Simulation summary

Calculations on Al<sub>3</sub>BSb<sub>2</sub>As<sub>2</sub> (Amm2) with HSE12s yield an energy of mixing from Al3BSb4 and Al3BAs4 in the Amm2 structure of 47.40 meV/atom.